DFT results

crystal & symmetry & case & functional & remark & result & measured \\
\hline
w-BN & P63mc & (10-10) surface, 8.8 Å film & DFT-r2SCAN & - & mean NN distance 1.497 Å; extent of the slab's atomic coordinates along the surface normal 7.250 Å; minimum nearest-neighbour distance 1.390 Å & - \\
Ta2VC3 (010) surface & Immm & t_film = 4.4 Å & DFT-PBEsol & - & specific surface energy 1.87 J/m² & - \\
ZrW2TiSi4 & Pmm2 & Bi_Si (next to 6 Si, 1 Ti, 3 W and 2 Zr), substitution level 1/16 & DFT (LDA) & - & density of states N(E) averaged over approximately EF ± 0.4 eV 0.594 states/eV per atom & - \\
PtNiSi2 & - & (110)-oriented slab, ca. 9 Å thick, outermost nickel exchanged for iridium & DFT (LDA) & - & density of states N(E) averaged over approximately EF ± 0.2 eV 0.337 states/eV per atom & - \\
Al2O3 & R-3 & V_Al^{0} (site 2 of 3), in the aluminum-rich limit, using a cell of 40 atoms & DFT (LDA) & doubtful: it includes the strain energy of another functional's geometry & defect formation energy 13.15 eV & - \\
LiNbN2 & R-3m & - & DFT-PBEsol & - & atomic volume 10.2 Å³/atom & - \\
CrVO3 & R3c & - & DFT (LDA) & not the ground state & density of states N(E) averaged over approximately EF ± 0.4 eV 0.727 states/eV per atom; spin polarisation of the electronic states near the Fermi level 68.65 %; largest local spin magnetic moment μ_spin 2.452 Bohr magnetons & - \\
SnPbSeTe & I-4m2 & - & DFT-PBE & doubtful: it includes the strain energy of another functional's geometry & energy relative to the composition-weighted average of Pb2SeTe and Sn2SeTe in their P4/mmm forms 2.517 meV per atom & - \\
zincblende GaP (110) surface & - & t_film = 17.3 Å & DFT-PBE & doubtful: it includes the strain energy of another functional's geometry & specific surface energy 0.75 J/m² & surface energy 1.9 J/m² (zinc-blende, (110) face) \\
Y2Ga2AlN5 & Cm & - & DFT-PBE & - & electron effective mass 0.81 mₑ & - \\
ScVB2 (100) surface & Pmn2_1 & t_film = 4.6 Å & DFT-PBEsol & - & density of states N(E) averaged over approximately EF ± 0.2 eV 0.576 states/eV per atom & - \\
Mg3Cd (10-10) surface & P6_3/mmc & t_film = 10.9 Å & revPBE+D3(BJ) & - & WF 3.75 eV & - \\
Zn3MoN4 & Pmn21 & - & rev-vdW-DF2 & - & calculated bandgap 2.09 eV & - \\
InAlPAs (11-20) surface & P3m1 & t_film = 8.2 Å & r2SCAN+D3(BJ) & - & calculated Eg^dir 2.131 eV & - \\
CdGa4As4S (11-20) surface & R3m & t_film = 8.0 Å & DFT-r2SCAN & - & mean NN distance 2.409 Å; extent of the slab's atomic coordinates along the surface normal 6.547 Å; minimum nearest-neighbour distance 2.236 Å & - \\
TiNbGe2Si2 & C2 & - & PET-OMat-S (machine-learned potential) & - & Voigt–Reuss–Hill shear modulus 98.10 GPa; Young's modulus (Voigt–Reuss–Hill average) 238.5 GPa & - \\